Calculated properties

monoclinic HfO2 (P21/c), Fe on Hf's site, charge +2, spin 3, about C1 symmetry, nucleus: O with 1 Fe at 1.85 Å and 2 Hf at 2.10 Å, 1.85 Å from the atom with the most spin | HSE06 (remark: a lower, rearranged state exists) | ¹⁷O HFC principal value A_ii (lowest in magnitude) -2.76 MHz | ¹⁷O principal hyperfine coupling constant (middle by magnitude) 4.32 MHz | principal component of A(¹⁷O) with the largest absolute value -8.47 MHz | core-polarization contribution to the ¹⁷O isotropic hyperfine coupling constant -0.35 MHz
tetragonal strontium titanium oxide (I4/mcm, No. 140), magnesium substituting for titanium (Mg_{Ti}), charge -1, spin 1/2, about C1 symmetry, nucleus: O with 1 Ti at 1.82 Å, 1 Mg at 2.03 Å and 3 Sr at 2.61 to 2.83 Å, 2.94 Å from the atom with the most spin | HSE06 (remark: this charge is never the stable one; some of the distortion may be the host's own) | ¹⁷O HFC principal value A_ii (lowest in magnitude) -0.26 MHz | ¹⁷O principal hyperfine coupling constant (middle by magnitude) -0.35 MHz | principal component of A(¹⁷O) with the largest absolute value -13.2 MHz | core-polarization contribution to the ¹⁷O isotropic hyperfine coupling constant 3.60 MHz
α-quartz SiO2 (P3221), B on Si's site next to C on O's site, charge -1, spin 1, about C1 symmetry, nucleus: O with 1 B at 1.47 Å and 1 Si at 1.58 Å, 2.53 Å from the atom with the most spin | HSE06 | ¹⁷O HFC principal value A_ii (lowest in magnitude) -0.26 MHz | ¹⁷O principal hyperfine coupling constant (middle by magnitude) -1.01 MHz | principal component of A(¹⁷O) with the largest absolute value -6.76 MHz | core-polarization contribution to the ¹⁷O isotropic hyperfine coupling constant 1.75 MHz
wurtzite zinc(II) oxide, vacancy–copper complex (V_{Zn}–Cu_{Zn}), charge 0, spin 3/2, about C1 symmetry, nucleus: O with 1 Cu at 1.90 Å and 3 Zn at 2.01 to 2.02 Å, 1.9 Å from the atom with the most spin, mean of 2 alike | HSE06 (remark: sensitive to the k-mesh) | ¹⁷O HFC principal value A_ii (lowest in magnitude) -4.59 MHz | ¹⁷O principal hyperfine coupling constant (middle by magnitude) -6.92 MHz | principal component of A(¹⁷O) with the largest absolute value -39.5 MHz | core-polarization contribution to the ¹⁷O isotropic hyperfine coupling constant 10.2 MHz
ordered Hf0.5Zr0.5O2 (Pc, No. 7), native oxygen interstitial (O_{i}), polar orthorhombic phase, Hf and Zr in alternate (001) planes, charge -1, spin 1/2, about C1 symmetry, nucleus: O with 1 O at 2.00 Å, 2 Hf at 2.07 to 2.44 Å and 2 Zr at 2.11 to 2.87 Å, part of the defect and with the most spin | HSE06 (remark: this charge is never the stable one) | ¹⁷O HFC principal value A_ii (lowest in magnitude) 25.5 MHz | ¹⁷O principal hyperfine coupling constant (middle by magnitude) 27.0 MHz | principal component of A(¹⁷O) with the largest absolute value -243 MHz | core-polarization contribution to the ¹⁷O isotropic hyperfine coupling constant 77.8 MHz
bixbyite indium sesquioxide (Ia-3, No. 206), iron substituting for indium (Fe_{In}), charge 0, spin 5/2, on the In site with 6 O at a mean 2.19 Å, about C2 symmetry, nucleus: O with 3 In at 2.12 to 2.19 Å and 1 Fe at 2.16 Å, 2.16 Å from the atom with the most spin, mean of 2 alike | HSE06 | ¹⁷O HFC principal value A_ii (lowest in magnitude) -3.94 MHz | ¹⁷O principal hyperfine coupling constant (middle by magnitude) -4.40 MHz | principal component of A(¹⁷O) with the largest absolute value -13.3 MHz | core-polarization contribution to the ¹⁷O isotropic hyperfine coupling constant 2.20 MHz
bixbyite yttrium(III) oxide, hydrogen interstitial defect (H_{i}), charge 0, spin 1/2, about C3 symmetry, nucleus: O with 4 Y at 2.26 to 2.32 Å and 1 H at 2.44 Å, 2.44 Å from the atom with the most spin, mean of 3 alike | HSE06 (remark: this charge is never the stable one) | ¹⁷O HFC principal value A_ii (lowest in magnitude) -6.90 MHz | ¹⁷O principal hyperfine coupling constant (middle by magnitude) -7.02 MHz | principal component of A(¹⁷O) with the largest absolute value -43.4 MHz | core-polarization contribution to the ¹⁷O isotropic hyperfine coupling constant 10.2 MHz
InGaZnO4 (indium gallium zinc oxide) (P2/m, No. 10), silver substituting for gallium (Ag_{Ga}), Ga and Zn ordered in rows, charge -1, spin 1/2, about Cs symmetry, nucleus: O with 1 Ga at 1.90 Å, 2 Zn at 2.02 Å and 1 Ag at 2.15 Å, 2.15 Å from the atom with the most spin | HSE06 | ¹⁷O HFC principal value A_ii (lowest in magnitude) -26.8 MHz | ¹⁷O principal hyperfine coupling constant (middle by magnitude) -26.8 MHz | principal component of A(¹⁷O) with the largest absolute value -113 MHz | core-polarization contribution to the ¹⁷O isotropic hyperfine coupling constant 24.3 MHz
monoclinic gallia, sodium substituting for gallium (Na_{Ga}), charge -1, spin 1/2, on the Ga site with 6 O at a mean 2.00 Å, about C1 symmetry, nucleus: O with 3 Ga at 1.84 to 1.97 Å, 2.8 Å from the atom with the most spin | HSE06 | ¹⁷O HFC principal value A_ii (lowest in magnitude) -3.78 MHz | ¹⁷O principal hyperfine coupling constant (middle by magnitude) -4.00 MHz | principal component of A(¹⁷O) with the largest absolute value -33.7 MHz | core-polarization contribution to the ¹⁷O isotropic hyperfine coupling constant 8.18 MHz
α-aluminium oxide, arsenic substituting for aluminum (As_{Al}), charge +1, spin 1/2, about C3 symmetry, nucleus: O with 4 Al at 1.86 to 1.98 Å, 4.17 Å from the atom with the most spin, mean of 3 alike | HSE06 (remark: this charge is never the stable one) | ¹⁷O HFC principal value A_ii (lowest in magnitude) -3.33 MHz | ¹⁷O principal hyperfine coupling constant (middle by magnitude) -3.39 MHz | principal component of A(¹⁷O) with the largest absolute value -6.61 MHz | core-polarization contribution to the ¹⁷O isotropic hyperfine coupling constant 0.73 MHz
monoclinic zirconium oxide, native oxygen interstitial (O_{i}), charge -1, spin 1/2, about C1 symmetry, nucleus: O with 1 O at 2.04 Å and 3 Zr at 2.10 to 2.21 Å, 2.04 Å from the atom with the most spin | HSE06 (remark: this charge is never the stable one) | ¹⁷O HFC principal value A_ii (lowest in magnitude) 10.8 MHz | ¹⁷O principal hyperfine coupling constant (middle by magnitude) 11.5 MHz | principal component of A(¹⁷O) with the largest absolute value -183 MHz | core-polarization contribution to the ¹⁷O isotropic hyperfine coupling constant 56.4 MHz
rutile titania (P4_2/mnm, No. 136), magnesium substituting for titanium (Mg_{Ti}), charge -1, spin 1/2, about Cs symmetry, nucleus: O with 3 Ti at 1.94 to 1.98 Å, 2.69 Å from the atom with the most spin, mean of 2 alike | HSE06 (remark: this charge is never the stable one) | ¹⁷O HFC principal value A_ii (lowest in magnitude) 0.10 MHz | ¹⁷O principal hyperfine coupling constant (middle by magnitude) 0.22 MHz | principal component of A(¹⁷O) with the largest absolute value -11.3 MHz | core-polarization contribution to the ¹⁷O isotropic hyperfine coupling constant 3.04 MHz